CuCo2Ge2 [#51] by DFT (PBE) (remark: doubtful: the result may have an error that comes from the set-up or the analysis) => mean separation ⟨d⟩ between cobalt and its 10 closest neighbors 2.489 Å